Crystal	Case	Functional	Remark	Result
reaction Rh(CH2CHCHCH2)(Cp)* → Rh(CH2CHCCH2)(Cp)* + H* on Rh(211) precovered with 1.7 (Cp) per nm²	1.78 nm² cell	harmonic transition-state theory on optB88-vdW//rev-vdW-DF2	the same calculation in rev-vdW-DF2 missed its lab check on clean surfaces' barriers; the layer rearranges into a higher form than its reference, and a lower one may exist; the search may have missed a lower arrangement of the layer; may be too fast, as any rise to the separated fragments isn't counted	log10(kf/s⁻¹) at 200 °C 5.3; log10(kf/s⁻¹) at 300 °C 6.5; log10(kf/s⁻¹) at 400 °C 7.4; base-10 logarithm of the reaction probability per incident gas molecule at 300 °C, if not blocked by the layer 0.0
elementary step CH3CH2I* → CH3CHI* + H* on CH2CHCHCH2-covered Ru(0001) with 2.0 preadsorbed CH2CHCHCH2 per nm²	1.02 nm² cell	harmonic transition-state theory on RPBE//rev-vdW-DF2	only an estimate, as no saddle converged; further bonds break past the saddle	log10(kf/s⁻¹) at 200 °C -1.9; log10(kf/s⁻¹) at 300 °C 0.7; log10(kf/s⁻¹) at 400 °C 2.5
reaction Ir(cod)(Cp)* → Ir(cod)* + (Cp)* on Ir(111) precovered with 5.6 NH per nm²	1.61 nm² cell, cod: 1,5-cyclooctadiene	harmonic transition-state theory on r²SCAN+rVV10//rev-vdW-DF2	the same calculation in rev-vdW-DF2 missed its lab check on clean surfaces' barriers; the layer has a lower arrangement that the search missed; the search may have missed a lower arrangement of the layer; the saddle is mainly another motion than the bond's breaking; may be too fast, as any rise to the separated fragments isn't counted	log10(kf/s⁻¹) at 200 °C -3.2; log10(kf/s⁻¹) at 300 °C -0.4; log10(kf/s⁻¹) at 400 °C 1.6; base-10 logarithm of the reaction probability per incident gas molecule at 300 °C, if not blocked by the layer -7.6
the reaction MoO2(acac)2* → MoO2(acac)* + acac* on Mo(110) precovered with 1.1 acac per nm²	1.75 nm² cell, acac: acetylacetonate	harmonic transition-state theory on RPBE//rev-vdW-DF2	the program warned about an electronic state; the barrier may be far too high, as the path may not begin at the reactant's lowest pose; the search may have missed a lower arrangement of the layer; may be too fast, as any rise to the separated fragments isn't counted	log10(kf/s⁻¹) at 200 °C 9.1; log10(kf/s⁻¹) at 300 °C 9.8; log10(kf/s⁻¹) at 400 °C 10.3
Cl loss from adsorbed AlCl3 to give AlCl2* and Cl* on the Al/Ni termination of NiAl(110) after preadsorption of 3.2 PF3/nm²	0.94 nm² cell	harmonic transition-state theory on optB88-vdW//rev-vdW-DF2	the same calculation in rev-vdW-DF2 missed its lab check on clean surfaces' barriers; may be too fast, as any rise to the separated fragments isn't counted	log10(kf/s⁻¹) at 200 °C 9.9; log10(kf/s⁻¹) at 300 °C 10.5; log10(kf/s⁻¹) at 400 °C 10.9; base-10 logarithm of the reaction probability per incident gas molecule at 300 °C, if not blocked by the layer 0.0